First-principles data

| Compound | Space group | System | Method | Result |
|---|---|---|---|---|
| Ge$_3$Si$_2$ (001) | I4$_1$/amd | H-terminated 20.9 Å slab | HSE06 hybrid DFT | calculated smallest direct gap 1.343 eV |
| YAgSTe | P2$_1$ | - | r2SCAN meta-GGA | mean distance from Te to its 5 nearest neighbours 2.976 Å |
| Au6Cu2Ga | C2/m | - | DFT (PBEsol) | density of states within about 0.4 eV of the Fermi level 0.290 states/eV per atom |
| Mg$_2$Rh$_3$In | P4/mmm | - | DFT-LDA | density of states within about 0.4 eV of the Fermi level 0.518 states/eV per atom |